First-principles data

hexagonal Sc-Fe-Ga-Sn compound Sc$_{3}$FeGa$_{3}$Sn$_{2}$ (10-10) surface (No. 189), 6.0 Å thick film by HSE06 -> calculated E$_{g}$ 0.00 eV
tetragonal vanadium oxide V$_{8}$O (No. 136) by PBEsol+DMFT -> calculated E$_{g}$ 0.00 eV